Calculated properties

C15 MgCu$_{2}$ (100) deposited on orthorhombic GeSe (001); r²SCAN+rVV10 (remark: this method failed a lab check: work of separation); interface separation energy 1.45 J/m²
Cu2Sb on 3C-SiC(001); r²SCAN with HSE06 band edges (remark: this method failed its lab check); φ$_{Bn}$ 0.26 eV; φ$_{Bp}$ 1.96 eV
cubic BaSnO$_{3}$ (110)/hexagonal In$_{2}$Se$_{3}$ (10-10) heterojunction; r²SCAN+rVV10 with HSE06 band edges; valence-band offset (BaSnO$_{3}$ minus In$_{2}$Se$_{3}$) -1.78 eV; conduction-band offset (BaSnO$_{3}$ minus In$_{2}$Se$_{3}$) -1.07 eV
crystalline NbTiC2 on amorphous Al2O3; DFT-r2SCAN (remark: a learned potential made the glass; this method failed its lab check); effective work function 4.190 eV
α2-Ti$_{3}$Al (10-10)/cubic ScN (100) Schottky contact; r²SCAN+rVV10 with HSE06 band edges (remark: this method failed a lab check: a barrier's change between two metals on one substrate); φ$_{Bn}$ -0.09 eV; φ$_{Bp}$ 1.01 eV
1L-h-BN/Al (111); r²SCAN+rVV10; W$_{ad}$ (unrelaxed) 0.278 J/m²; out-of-plane spacing between the 2D layer and the electrode 3.704 Å; contact work function 4.146 eV; sheet-induced vacuum level shift -0.397 eV
Au (001)/GaN (10−10) interface; r²SCAN+rVV10 with HSE06 band edges; φ$_{Bn}$ 1.48 eV [measured: Au on GaN: Schottky barrier for electrons = 1.03 eV (chemically cleaned, air-exposed surface, C-V)]
crystalline ZrAlN$_{2}$ in contact with amorphous ZrO$_{2}$, with 7 interfacial O atoms per nm²; r²SCAN with HSE06 band edges (remark: a learned potential made the glass; doubtful); φ$_{Bp}$ 2.543 eV